At the transition-state theory on r2SCAN+rVV10 level, the reaction O-H* + Ru(tmm)(CO)3 → O-Ru(CO)3(tmm·H)* (Ru(tmm)(CO)3 = tricarbonyl(trimethylenemethane)ruthenium) at a full inhibitor layer of phenol (bound by phenol + OH* → C6H5O* + H2O; 4.1 per nm²), less one molecule per cell, on amorphous SiO2 with 4.1 OH per nm² (1.45 nm² cell, gas at 10 Pa) (remark: not checked against measurements; from a constrained structure, not a true saddle; one patch of a glass that a learned potential made; the product can fall back, so it assumes a further step that takes 1 s; the slab has a lower form; with estimated vibrations) shows a lg(r<sub>net</sub> / s⁻¹) per site, competing pathways excluded, T = 150 °C of -29.2, a lg(r<sub>net</sub> / s⁻¹) per site, competing pathways excluded, T = 250 °C of -26.3 and a lg(r<sub>net</sub> / s⁻¹) per site, competing pathways excluded, T = 350 °C of -24.4.

At the r2SCAN+rVV10 level, the reaction [C4H9S]* + ZrCp(NMe2)3 → NMe2* + [C4H9S]Zr(C5H5)(NMe2)2 (ZrCp(NMe2)3 = (cyclopentadienyl)tris(dimethylamido)zirconium) at a full inhibitor layer of butanethiol (bound by BuSH + OH* → C4H9S* + H2O; 3.3 per nm²) on amorphous HfO2 with 6.7 OH per nm² (1.19 nm² cell) (remark: not checked against measurements; one patch of a glass that a learned potential made) shows an adsorbed-product state energy with respect to the isolated reactants of -0.52 eV and a ΔE, separated reactants → separated products of 0.23 eV.

At the transition-state theory on rev-vdW-DF2//r2SCAN+rVV10 level, triethylaluminium adsorbed on a full inhibitor layer of butanethiol (bound by BuSH → C4H9S* + ½ H2; 6.1 per nm²), less one molecule per cell, on bare W(110) slab (1.48 nm² surface unit cell, gas-phase pressure of 10 Pa) (remark: not checked against measurements; its electronic state is in doubt; the reference layer relaxed to a lower form; with estimated vibrations) shows a log10 of the equilibrium fractional coverage by the intact molecule at 250 °C, ignoring reactions of -9.4.

According to transition-state theory on rev-vdW-DF2//r2SCAN+rVV10, HfCl4 adsorbed on a full inhibitor layer of benzoic acid (bound by PhCOOH → C7H5O2* + ½ H2; 5.4 per nm²) on bare Cu(111) (1.48 nm² cell, gas at 10 Pa) (remark: not checked against measurements; with estimated vibrations) has a log10 of the equilibrium fractional coverage by the intact molecule at 250 °C, ignoring reactions of -10.2.

At the transition-state theory on r2SCAN+rVV10 level, the reaction [C8H17O3P]H* + Ru(EtCp)2 → [C8H17O3P]Ru(EtCp)* + EtCpH (Ru(EtCp)2 = bis(ethylcyclopentadienyl)ruthenium) at a full inhibitor layer of octylphosphonic acid (bound by OctPO3H2 → PC8H18O3* + ½ H2; 5.0 per nm²) on bare TiN(100) (1.78 nm² cell, gas at 10 Pa) (remark: not checked against measurements; from a constrained structure, not a true saddle; its electronic state is in doubt; with estimated vibrations) shows a log10 of the prefactor of the reaction from the adsorbed state in s⁻¹ at 250 °C of 13.5 and a log10(k/s⁻¹) from the adsorbed state at 250 °C of -64.8.

At the r2SCAN+rVV10 level, methoxo(methyl)bis(methylcyclopentadienyl)hafnium adsorbed on amorphous Al<sub>2</sub>O<sub>3</sub> with 7.2 × 10¹⁴ F atoms/cm² (in-plane cell area 2.22 nm²) (remark: one patch of a glass that a learned potential made; the slab has a lower form) shows a minimum O(molecule)–Al(surface) distance of 1.84 Å, a percentage elongation of the most stretched Hf-O bond of the adsorbate of 12 % and a q<sub>Bader</sub> of the adsorbed molecule of 0.06 e.

According to RPBE//r2SCAN+rVV10, the reaction RuCp2 → Ru(C5H5)* + C5H5* (RuCp2 = bis(cyclopentadienyl)ruthenium) on bare Ir(111) (1.02 nm² cell) (remark: r2SCAN+rVV10 missed its lab check on barriers; from a constrained structure, not a true saddle) has an apparent activation energy relative to the separated reactants of 1.83 eV.

According to transition-state theory on r2SCAN+rVV10, the reaction Ru(acac)(CO)2* + H2 → RuH(CO)2* + Hacac on hydroxylated monoclinic ZrO2(-111), with 4.5 bridging OH per nm², carrying the product of Ru(acac)2(CO)2 → Ru(acac)(CO)2* + acac* (1.33 nm² surface unit cell, gas-phase pressure of 10 Pa) (remark: not checked against measurements; a higher saddle may lie on the way; the precursor's own reaction is doubtful) has a lg(r<sub>net</sub> / s⁻¹) per site, competing pathways excluded, T = 150 °C of -13.3, a lg(r<sub>net</sub> / s⁻¹) per site, competing pathways excluded, T = 250 °C of -10.1, a lg(r<sub>net</sub> / s⁻¹) per site, competing pathways excluded, T = 350 °C of -8.0 and a lg(r<sub>net</sub> / s⁻¹) per site, competing pathways excluded, T = 450 °C of -6.5.

At the ωB97M-V//r2SCAN+rVV10 level, the reaction Ru(CO)3(tmm·H)* + H2 → Ru(CO)2(tmm·H)(H2)* + CO on amorphous MoO3 with 4.1 OH per nm² (a model of molybdenum's native oxide), carrying the product of O-H* + Ru(tmm)(CO)3 → O-Ru(CO)3(tmm·H)* (1.46 nm² cell) (remark: not checked against measurements; one patch of a glass that a learned potential made) shows an adsorbed-product state energy with respect to the isolated reactants of 0.52 eV, a ΔE, separated reactants → separated products of 0.75 eV and a ΔE<sub>des</sub> (gaseous product) of 0.22 eV.

According to optB88-vdW//r2SCAN+rVV10, the reaction N-H* + MoCp2H2 → N-MoH2(C5H5)* + CpH (MoCp2H2 = bis(cyclopentadienyl)dihydridomolybdenum) at a full inhibitor layer of acetic acid (bound by AcOH + NH2* → C2H3O2* + NH3; 4.3 per nm²) on amorphous Si3N4 with 4.3 NH2 and 4.3 NH per nm² (1.16 nm² cell) (remark: not checked against measurements; from a constrained structure, not a true saddle; its edge-sharing tetrahedra may be unusually reactive; one patch of a glass that a learned potential made; the slab has a lower form) has an apparent activation energy relative to the separated reactants of 2.24 eV, an activation barrier relative to the adsorbed state of 3.28 eV and a ΔE<sub>TS</sub>, inhibited minus uninhibited surface, each at its best site of 1.12 eV.

According to rev-vdW-DF2//r2SCAN+rVV10, the reaction O-H* + Mo(NtBu)2(NMe2)2 → O-Mo(NtBu)(NHtBu)(NMe2)2* (Mo(NtBu)2(NMe2)2 = bis(tert-butylimido)bis(dimethylamido)molybdenum) on wz-CoO(0001) with 5.7 bridging OH nm⁻², as a model of the native oxide on cobalt (in-plane cell area 1.40 nm²) (remark: r2SCAN+rVV10 missed its lab check on barriers; this method nearly closes the oxide's gap) has an activation barrier relative to the adsorbed state of 0.32 eV and an apparent activation energy relative to the separated reactants of -1.10 eV.

At the transition-state theory on optB88-vdW//r2SCAN+rVV10 level, tricarbonyl(trimethylenemethane)ruthenium adsorbed on a full inhibitor layer of butanethiol (bound by BuSH + OH* → C4H9S* + H2O; 5.8 per nm²), less one molecule per cell, on hydroxylated hexagonal La2O3(0001), with 10.0 OH per nm² (1.20 nm² cell) (remark: not checked against measurements; the slab has a lower form; the surface has many forms, and lower ones may exist; with estimated vibrations) shows an Arrhenius activation energy of molecular desorption at 250 °C of 0.74 eV, a log10[k<sub>des</sub>,mol (s⁻¹)] at 150 °C of 8.7, a log10[k<sub>des</sub>,mol (s⁻¹)] at 250 °C of 10.4 and a log10[k<sub>des</sub>,mol (s⁻¹)] at 350 °C of 11.5.

At the transition-state theory on r2SCAN+rVV10 level, the reaction Ru(EtCp)2 → Ru(EtCp)* + EtCp* (Ru(EtCp)2 = bis(ethylcyclopentadienyl)ruthenium) at a full inhibitor layer of aniline (bound by aniline → C6H6N* + ½ H2; 3.0 per nm²) on bare Rh(111) slab (0.99 nm² surface unit cell, gas-phase pressure of 10 Pa) (remark: not checked against measurements; an unconfirmed saddle; crowded by its periodic images; r2SCAN+rVV10's magnetism here may be an artefact; the inhibitors move aside, over an unknown barrier; with estimated vibrations) shows a log10 of the prefactor of the reaction from the adsorbed state in s⁻¹ at 250 °C of 13.0 and a log10(k/s⁻¹) from the adsorbed state at 250 °C of -24.7.

According to transition-state theory on r2SCAN+rVV10, the reaction RuO4 → RuO4* (between the inhibitors) at a full inhibitor layer of butanoic acid (bound by nPrCOOH → C4H7O2* + ½ H2; 6.3 per nm²), less one molecule per cell, on bare Ru(0001) (1.57 nm² cell, gas at 10 Pa) (remark: not checked against measurements; from a constrained structure, not a true saddle; the adsorbed precursor is ionized, so this holds only at about one per cell; the inhibitors move aside, over an unknown barrier; the top may be a constrained point on the way into the layer; with estimated vibrations) has a log10 of the prefactor of the reaction from the adsorbed state in s⁻¹ at 250 °C of 12.1 and a log10(k/s⁻¹) from the adsorbed state at 250 °C of 6.4.

At the rev-vdW-DF2//r2SCAN+rVV10 level, H2O adsorbed on a full inhibitor layer of butylphosphonic acid (bound by BuPO3H2 → PC4H10O3* + ½ H2; 5.2 per nm²) on bare cubic TaN(100), distorted (1.54 nm² cell) (remark: r2SCAN+rVV10 missed its lab check on layers' densities and losses; the ideal slab's distortion is peculiar to this cell; the reference surface relaxed to a lower form) shows an energy of molecular adsorption, with negative values meaning bound of -0.10 eV.

According to optB88-vdW//r2SCAN+rVV10, the reaction HfCl4 → HfCl3* + Cl* at a full inhibitor layer of butanethiol (bound by BuSH → C4H9S* + ½ H2; 5.0 per nm²), less one molecule per cell, on 0.50 ML O/Mo(110) in the (2×1) phase (3-fold hollow sites) (in-plane cell area 1.82 nm²) (remark: not checked against measurements; the inhibitors move aside, over an unknown barrier; the reference layer relaxed to a lower form; the top may be a constrained point on the way into the layer) has an apparent activation energy relative to the separated reactants of -0.48 eV.

According to r2SCAN+rVV10, the reaction Ru(Et-chd)* + H2 → RuH(Et-chd·H)* on amorphous Ta2O5 with 4.7 OH per nm², carrying the product of Ru(PhEt)(Et-chd) → RuC8H12* + C8H10* (and then C8H10 leaves to the gas) (in-plane cell area 1.27 nm²) (remark: not checked against measurements; one patch of a glass that a learned potential made; the path runs on past a lower product; the precursor's own reaction is doubtful; the slab has a lower form) has an adsorbed-product state energy with respect to the isolated reactants of 0.50 eV.

According to transition-state theory on r2SCAN+rVV10, the reaction Ru(EtCp)2 → Ru(EtCp)* + EtCp* (Ru(EtCp)2 = bis(ethylcyclopentadienyl)ruthenium) on clean (010) surface of orthorhombic NiSi (Pnma, b < a and b < c) (1.13 nm² surface unit cell, gas-phase pressure of 10 Pa) (remark: this method missed its lab check on sticking probabilities; a higher saddle may lie on the way; crowded by its periodic images; the slab has a lower form) has a log10(k<sub>rev</sub>/s⁻¹) at 250 °C of -0.4 and a base-10 logarithm of the reactive sticking coefficient, 250 °C of 0.0.

At the transition-state theory on optB88-vdW//r2SCAN+rVV10 (no better than guessing on published processes) level, the initial uptake of dimethylbis(methylcyclopentadienyl)hafnium with no inhibitor on bare Cu(111) versus amorphous SiO2 with 4.1 OH per nm² (precursor at 10 Pa) (remark: r2SCAN+rVV10 missed its lab check on sticking probabilities; first steps on ideal surfaces, not a film's selectivity; one patch of a glass that a learned potential made; the limits are for a further step that takes 1 s or no time; the slab has a lower form; this approach missed its lab check on selectivity; uptake on Cu(111) may be too high) shows a lower bound on the orders of magnitude by which uptake is faster on Cu(111) than on SiO<sub>2</sub> at 150 °C of -9.1, a lower bound on the orders of magnitude by which uptake is faster on Cu(111) than on SiO<sub>2</sub> at 250 °C of -8.1, a lower bound on the orders of magnitude by which uptake is faster on Cu(111) than on SiO<sub>2</sub> at 350 °C of -7.1, an upper limit of log10 of the uptake rate on Cu(111) over that on SiO<sub>2</sub> at 150 °C of -5.6, an upper limit of log10 of the uptake rate on Cu(111) over that on SiO<sub>2</sub> at 250 °C of -5.7 and an upper limit of log10 of the uptake rate on Cu(111) over that on SiO<sub>2</sub> at 350 °C of -5.3.

At the transition-state theory on r2SCAN+rVV10 level, tetrakis(tert-butoxo)hafnium adsorbed on SiC (4H polytype, (0001) surface, one H bound to each top Si) (1.56 nm² surface unit cell, gas-phase pressure of 10 Pa) (remark: not checked against measurements; on the hexagonally stacked one of this polytype's two terraces) shows a log10 of the equilibrium fractional coverage by the intact molecule at 250 °C, ignoring reactions of -9.2.

At the transition-state theory on optB88-vdW//r2SCAN+rVV10 level, the reaction C5H13O3Si* + H2 → C5H14O3Si + H* at a full inhibitor layer of trimethoxy(propyl)silane (bound by Si(nPr)(OMe)3 + H* → SiC5H13O2* + CH4O; 2.0 per nm²) on a-WO<sub>3</sub> with 4.1 OH/nm² (W native oxide model) (1.46 nm² surface unit cell, gas-phase pressure of 10 Pa) (remark: r2SCAN+rVV10 missed its lab check on layers' densities and losses; one patch of a glass that a learned potential made; the adsorbed and transition states count from slightly different forms of the surface; the reference surface relaxed to a lower form) shows a lg(r<sub>net</sub> / s⁻¹) per site, competing pathways excluded, T = 150 °C of -22.3, a lg(r<sub>net</sub> / s⁻¹) per site, competing pathways excluded, T = 250 °C of -17.6, a lg(r<sub>net</sub> / s⁻¹) per site, competing pathways excluded, T = 350 °C of -14.4 and a lg(r<sub>net</sub> / s⁻¹) per site, competing pathways excluded, T = 450 °C of -12.1.

According to r2SCAN+rVV10, the reaction Ru(cymene)(chd·H)* + H2 → RuH(cymene)* + chd·H2 on Si(100)-(2×1), with one H on each dimer atom, carrying the product of Si-H* + Ru(cymene)(chd) → Si-Ru(cymene)(chd·H)* (in-plane cell area 1.18 nm²) (remark: not checked against measurements; the precursor's own reaction is doubtful) has a ΔE, separated reactants → separated products of -0.51 eV.

At the r2SCAN+rVV10 level, H2 adsorbed on AlN(0001), with NH2 on three in four of the top Al atoms and NH3 on the rest, carrying the product of Ru(dmbd)(CO)3 → Ru(dmbd)(CO)2* + CO (in-plane cell area 1.00 nm²) (remark: the polar slab has an unscreened field; the precursor's own reaction is doubtful) shows a difference in cell dipole moment, after minus before adsorption (positive if its positive end points outward) of 0.01 e Å and a shift in the adsorption energy due to zero-point vibrations of 0.05 eV.

According to rev-vdW-DF2//r2SCAN+rVV10, MoCl5 adsorbed on bare tetragonal W<sub>2</sub>N(001), β-Mo<sub>2</sub>N-type (in-plane cell area 1.46 nm²) (remark: not checked against measurements; its electronic state is in doubt; the slab has a lower form) has an energy of molecular adsorption, with negative values meaning bound of -7.15 eV.

According to transition-state theory on rev-vdW-DF2//r2SCAN+rVV10, the reaction [C4H9O3P]H* + Hf(NMe2)4 → [C4H9O3P]Hf(NMe2)3* + HNMe2 (Hf(NMe2)4 = tetrakis(dimethylamido)hafnium) at a full inhibitor layer of butylphosphonic acid (bound by BuPO3H2 → PC4H10O3* + ½ H2; 4.8 per nm²) on bare Pt(111) slab (1.67 nm² surface unit cell, gas-phase pressure of 10 Pa) (remark: not checked against measurements; a chelated product may be lower; an upper limit; with estimated vibrations) has a lg(r<sub>net</sub> / s⁻¹) per site, competing pathways excluded, T = 150 °C of 4.1, a lg(r<sub>net</sub> / s⁻¹) per site, competing pathways excluded, T = 250 °C of 4.1 and a lg(r<sub>net</sub> / s⁻¹) per site, competing pathways excluded, T = 350 °C of 4.0.

At the r2SCAN+rVV10 level, the reaction [C6H6N]* + MoO2Cl2 → Cl* + [C6H6N]MoO2Cl at a full inhibitor layer of aniline (bound by aniline + OH* → C6H6N* + H2O; 4.9 per nm²) on hydroxylated (0001) face of hexagonal wurtzite ZnO with OH in bridging positions at 5.6 groups per nm² (in-plane cell area 1.44 nm²) (remark: not checked against measurements; in the adsorbed product the ligand only bridges to the surface; other bonds change too; the polar slab has an unscreened field) shows an adsorbed-product state energy with respect to the isolated reactants of -0.40 eV.